DFT results

At the ωB97M-V//ωB97X-D3(BJ) level, the gas-phase ligand exchange Rh(CH2CHCH2)(CO)2 + SiH2Cl2 → RhCl(CO)2 + SiH2ClCH2CHCH2 shows an Eckart tunnelling correction κ for the highest-energy TS at 100 °C of 1, an Eckart tunnelling correction κ for the highest-energy TS at 200 °C of 1, an Eckart tunnelling correction κ for the highest-energy TS at 300 °C of 1 and an Eckart tunnelling correction κ for the highest-energy TS at 400 °C of 1.
According to ωB97M-V//ωB97X-D3(BJ), the gas-phase reaction Ru(EtCp)(dmpd) + C6H5OH → Ru(OC6H5)(EtCp) + Hdmpd (second reactant: a molecular model of a phenolic hydroxyl; surface modeled: an oxidised carbon mask, or a resist; Hdmpd: 2,4-dimethyl-1,3-pentadiene, dmpd: 2,4-dimethylpentadienyl) has an Eckart tunnelling correction κ for the highest-energy TS at 100 °C of 1, an Eckart tunnelling correction κ for the highest-energy TS at 200 °C of 1, an Eckart tunnelling correction κ for the highest-energy TS at 300 °C of 1 and an Eckart tunnelling correction κ for the highest-energy TS at 400 °C of 1.
At the ωB97M-V//ωB97X-D3(BJ) level, the gas-phase reaction SiCl3(CH2CH2CH3) + Si(CH3)(OSiH3)3 → SiCl2(CH3)(CH2CH2CH3) + SiCl(OSiH3)3 (second reactant: a molecular model of a methyl; surface modeled: a low-k organosilicate) shows an Eckart tunnelling correction κ for the highest-energy TS at 100 °C of 1, an Eckart tunnelling correction κ for the highest-energy TS at 200 °C of 1, an Eckart tunnelling correction κ for the highest-energy TS at 300 °C of 1 and an Eckart tunnelling correction κ for the highest-energy TS at 400 °C of 1.
According to ωB97M-V//ωB97X-D3(BJ), the gas-phase reaction Hf(CH3O)(MeCp)2(CH3) + Si(NH2)4 → Hf(NHSi(NH2)3)(CH3O)(MeCp)(CH3) + MeCpH (second reactant: a molecular model of an amino group; surface modeled: silicon nitride; MeCpH: 1-methylcyclopentadiene) (remark: another of the model's groups binds in the highest saddle, which may lie too low) has an Eckart tunnelling correction κ for the highest-energy TS at 100 °C of 5.3, an Eckart tunnelling correction κ for the highest-energy TS at 200 °C of 2.6, an Eckart tunnelling correction κ for the highest-energy TS at 300 °C of 1.9 and an Eckart tunnelling correction κ for the highest-energy TS at 400 °C of 1.6.
At the ωB97M-V//ωB97X-D3(BJ) level, the gas-phase reaction Pt(CH2CHCH2)2 + HCOOH → Pt(CH2CHCH2)(HCOO) + CH3CHCH2 shows an Eckart tunnelling correction κ for the highest-energy TS at 100 °C of 2.8, an Eckart tunnelling correction κ for the highest-energy TS at 200 °C of 1.9, an Eckart tunnelling correction κ for the highest-energy TS at 300 °C of 1.5 and an Eckart tunnelling correction κ for the highest-energy TS at 400 °C of 1.4.
According to ωB97M-V//ωB97X-D3(BJ), the gas-phase silylation IrCp(CO)2 + SiH4 → Ir(SiH3)(CO)2 + CpH has an Eckart tunnelling correction κ for the highest-energy TS at 100 °C of 1, an Eckart tunnelling correction κ for the highest-energy TS at 200 °C of 1, an Eckart tunnelling correction κ for the highest-energy TS at 300 °C of 1 and an Eckart tunnelling correction κ for the highest-energy TS at 400 °C of 1.
At the ωB97M-V//ωB97X-D3(BJ) level, the gas-phase oxidative addition MoHCp(CO)2 + NH3 → MoH2(NH2)Cp(CO)2 shows an Eckart tunnelling correction κ for the highest-energy TS at 100 °C of 2.2, an Eckart tunnelling correction κ for the highest-energy TS at 200 °C of 1.7, an Eckart tunnelling correction κ for the highest-energy TS at 300 °C of 1.4 and an Eckart tunnelling correction κ for the highest-energy TS at 400 °C of 1.3.
At the ωB97M-V//ωB97X-D3(BJ) level, the gas-phase reaction Si(CH3)2(N(CH3)2)2 + SiH(NH2)3 → SiH(CH3)2(N(CH3)2) + Si(NH2)3(N(CH3)2) (second reactant: a molecular model of a hydride on nitride; surface modeled: silicon nitride) shows an Eckart tunnelling correction κ for the highest-energy TS at 100 °C of 1, an Eckart tunnelling correction κ for the highest-energy TS at 200 °C of 1, an Eckart tunnelling correction κ for the highest-energy TS at 300 °C of 1 and an Eckart tunnelling correction κ for the highest-energy TS at 400 °C of 1.
At the ωB97M-V//ωB97X-D3(BJ) level, the gas-phase protolysis Pt(acac)2 + HCl → Pt(acac)Cl + Hacac (Hacac: acetylacetone (enol), acac: acetylacetonate) shows an Eckart tunnelling correction κ for the highest-energy TS at 100 °C of 1, an Eckart tunnelling correction κ for the highest-energy TS at 200 °C of 1, an Eckart tunnelling correction κ for the highest-energy TS at 300 °C of 1 and an Eckart tunnelling correction κ for the highest-energy TS at 400 °C of 0.99.
At the ωB97M-V//ωB97X-D3(BJ) level, the gas-phase oxidative addition Ir(Me-amd)(CO)2 + HCl → IrH(Me-amd)Cl(CO)2 (Me-amd: N,N'-dimethylacetamidinate) shows an Eckart tunnelling correction κ for the highest-energy TS at 100 °C of 1.2, an Eckart tunnelling correction κ for the highest-energy TS at 200 °C of 1.1, an Eckart tunnelling correction κ for the highest-energy TS at 300 °C of 1.1 and an Eckart tunnelling correction κ for the highest-energy TS at 400 °C of 1.1.
At the ωB97M-V//ωB97X-D3(BJ) level, the gas-phase ligand exchange NbF5 + SiH2Cl2 → NbClF4 + SiH2ClF shows an Eckart tunnelling correction κ for the highest-energy TS at 100 °C of 1, an Eckart tunnelling correction κ for the highest-energy TS at 200 °C of 1, an Eckart tunnelling correction κ for the highest-energy TS at 300 °C of 1 and an Eckart tunnelling correction κ for the highest-energy TS at 400 °C of 1.
At the ωB97M-V//ωB97X-D3(BJ) level, the gas-phase reaction Si(CH3)3(OCH3) + SiH(OSiH3)3 → Si(CH3)3(Si(OSiH3)3) + CH3OH (second reactant: a molecular model of a hydride; surface modeled: silica) shows an Eckart tunnelling correction κ for the highest-energy TS at 100 °C of 1, an Eckart tunnelling correction κ for the highest-energy TS at 200 °C of 1, an Eckart tunnelling correction κ for the highest-energy TS at 300 °C of 1 and an Eckart tunnelling correction κ for the highest-energy TS at 400 °C of 1.
At the ωB97M-V//ωB97X-D3(BJ) level, the gas-phase reaction HfCp2Cl2 + Si(OH)(NH2)3 → Hf(OSi(NH2)3)Cp2Cl + HCl (second reactant: a molecular model of a silanol on nitride; surface modeled: silicon nitride) shows an Eckart tunnelling correction κ for the highest-energy TS at 100 °C of 1, an Eckart tunnelling correction κ for the highest-energy TS at 200 °C of 1, an Eckart tunnelling correction κ for the highest-energy TS at 300 °C of 1 and an Eckart tunnelling correction κ for the highest-energy TS at 400 °C of 1.
According to ωB97M-V//ωB97X-D3(BJ), the gas-phase reaction HfCl4 + Si(CH3)(OSiH3)3 → Hf(CH3)Cl3 + SiCl(OSiH3)3 (second reactant: a molecular model of a methyl; surface modeled: a low-k organosilicate) (remark: another of the model's groups binds in the highest saddle, which may lie too low) has an Eckart tunnelling correction κ for the highest-energy TS at 100 °C of 1, an Eckart tunnelling correction κ for the highest-energy TS at 200 °C of 1, an Eckart tunnelling correction κ for the highest-energy TS at 300 °C of 1 and an Eckart tunnelling correction κ for the highest-energy TS at 400 °C of 1.
At the ωB97M-V//ωB97X-D3(BJ) level, the gas-phase oxidative addition RhCp(CO) + CH3CH2I → Rh(C2H5)CpI(CO) shows an Eckart tunnelling correction κ for the highest-energy TS at 100 °C of 1, an Eckart tunnelling correction κ for the highest-energy TS at 200 °C of 1, an Eckart tunnelling correction κ for the highest-energy TS at 300 °C of 1 and an Eckart tunnelling correction κ for the highest-energy TS at 400 °C of 1.
At the ωB97M-V//ωB97X-D3(BJ) level, the gas-phase reaction Hf(CH3O)(MeCp)2(CH3) + C6H5OH → Hf(OC6H5)(CH3O)(MeCp)2 + CH4 (second reactant: a molecular model of a phenolic hydroxyl; surface modeled: an oxidised carbon mask, or a resist) shows an Eckart tunnelling correction κ for the highest-energy TS at 100 °C of 1.8, an Eckart tunnelling correction κ for the highest-energy TS at 200 °C of 1.5, an Eckart tunnelling correction κ for the highest-energy TS at 300 °C of 1.3 and an Eckart tunnelling correction κ for the highest-energy TS at 400 °C of 1.2.